Calculated properties

- ZrGeSiN4 (Imma), +0.5% biaxial strain in the (001) plane: r²SCAN CBM effective mass 0.40 m_0
- ZrSnS2Se2 (P3m1): r2SCAN+D3(BJ) CBM effective mass 0.45 m_0
- CsNa2Sb (R3m, no. 160): r²SCAN CBM effective mass 0.16 m_0
- Al2Se5 (C2/m, no. 12): LDA CBM effective mass 0.24 m_0